Simulation summary

formula	theory	remark	result
cubic BeSe(111)A/hexagonal MoTe2(0001)	r2SCAN+rVV10	-	ideal work of separation (W_sep) 0.390 J/m2; shortest film–substrate distance 2.92 angstrom; interface dipole 0.617 eV
bcc Ta(110)/orthorhombic Ta3N5(001)	r2SCAN+rVV10	this method failed a lab check: work of separation	ideal work of separation (W_sep) 4.09 J/m2
cubic NaBr(100)/tetragonal AuI(001)	r2SCAN+rVV10	-	ideal work of separation (W_sep) 0.179 J/m2; shortest film–substrate distance 3.91 angstrom; interface dipole 0.0611 eV
cubic V3Si(100)/cubic TaN(100), lattice match 2	r2SCAN+rVV10	-	ideal work of separation (W_sep) 3.24 J/m2; shortest film–substrate distance 2.08 angstrom; ΔΦ (V3Si relative to TaN) 1.33 eV
P4/mbm V3B2(100) on Pnma BeAl2O4(100)	r2SCAN+rVV10	-	shortest film–substrate distance 2.04 angstrom; interface dipole 0.818 eV
trigonal MgAl2C2(10-11) covered by trigonal MgI2(01-11)	r2SCAN+rVV10 with HSE06 band edges	-	valence band offset (MgI2 relative to MgAl2C2) -2.52 eV; conduction band offset (MgI2 relative to MgAl2C2) -0.907 eV
HfLa/a-SiO2 interface	DFT-r2SCAN	a learned potential made the glass	EWF 3.09 eV; workfunction of the detached gate metal 2.69 eV; unrelaxed work of adhesion 2.71 J/m2
Yb–InGaAs2(001) interface	DFT-r2SCAN	-	interface energy -2.80 J/m2
TiC–Si(111) interface	r2SCAN with HSE06 band edges	this method failed a lab check: a barrier's change between two nitrides or other such compounds on Si or Ge	φ_Bn 0.442 eV; φ_Bp 0.677 eV
cubic BAs(110)/cubic NaF(100)	r2SCAN+rVV10	-	ideal work of separation (W_sep) 0.234 J/m2; shortest film–substrate distance 3.04 angstrom; interface dipole 0.428 eV
orthorhombic PtGeSe(010)/zinc-blende ZnTe(100)	r2SCAN+rVV10	-	ideal work of separation (W_sep) 0.687 J/m2; shortest film–substrate distance 2.55 angstrom; interface dipole 0.530 eV
cubic SrO(100) covered by trigonal InSiTe3(0001)	r2SCAN+rVV10 with HSE06 band edges	-	valence band offset (InSiTe3 relative to SrO) 0.218 eV; conduction band offset (InSiTe3 relative to SrO) -3.68 eV
cubic CaO(100)/tetragonal MgF2(100)	r2SCAN+rVV10	-	ideal work of separation (W_sep) 0.366 J/m2; shortest film–substrate distance 2.05 angstrom; interface dipole -1.34 eV
P63/mmc Ru(0001) on C2/c Cu6Sn5(100)	r2SCAN+rVV10	-	ideal work of separation (W_sep) 3.23 J/m2; shortest film–substrate distance 2.49 angstrom; ΔΦ (Ru relative to Cu6Sn5) 0.495 eV
bcc Ta(110)/tetragonal Tb2O2Te(102), lattice match 2	r2SCAN+rVV10	-	shortest film–substrate distance 2.06 angstrom; interface dipole 2.28 eV
hexagonal MgTe(10-10) covered by orthorhombic AlTaO4(001)	r2SCAN+rVV10 with HSE06 band edges	-	valence band offset (AlTaO4 relative to MgTe) -3.69 eV; conduction band offset (AlTaO4 relative to MgTe) -1.82 eV